Computed values

Formula, Symmetry, Case, Functional, Remark, Result
monoclinic HfO2, P21/c, "Ca on Hf's site next to a vacancy of O, on the O site with 3 Hf neighbours at a mean 2.08 Å, net spin 0 μB at charge +2 and 1 μB at charge +1, in a metastable form at charge +1", DD-r²SCAN, one charge is never the lowest (negative U); such values missed their lab check, "vertical PL energy, conduction band electron captured by the defect at q = +2 1.10 eV; E_abs for electron photoemission to the conduction band from q = +1 (vertical) 3.51 eV"
hexagonal La2O3, P-3m1, "Ti on La's site, net spin 1 μB at charge +2 and 0 μB at charge +1", HSE06, such energies were too low in their lab check, "vertical PL energy, conduction band electron captured by the defect at q = +2 3.51 eV"